Simulation summary

| formula | space group | system | functional | volume per atom [Å^3/atom] |
|---|---|---|---|---|
| InGaS3 | P61 | +1% biaxial strain in the (0001) plane | PBEsol | 23.7 |